Simulation summary

DFT-PBEsol gives ordered SrS₀.₅Te₀.₅ (R-3m) an elastic stiffness c33 of 69.61 GPa, an elastic stiffness c44 of 35.85 GPa, a Poisson's ratio (Voigt–Reuss–Hill average) of 0.239, a vL (polycrystal) of 4.212 km s⁻¹, a transverse wave speed cT in a polycrystalline solid of 2.465 km s⁻¹ and a Debye characteristic temperature from elastic data of 258.6 K.
M11 predicts that AlSb₂O₄Br (P4/mmm) has a calculated band gap of 7.2 eV.
SevenNet-0 (machine-learned potential) predicts that Ti₅Si (R32) has an average volume per atom of 16 Å³ per atom.
DFT-HSE06 gives LiBiF₄ (I4₁/amd) a calculated smallest valence-to-conduction band gap at the same k-point of 6.283 eV and a directionally averaged hole effective mass (harmonic mean) of 3.166 m₀.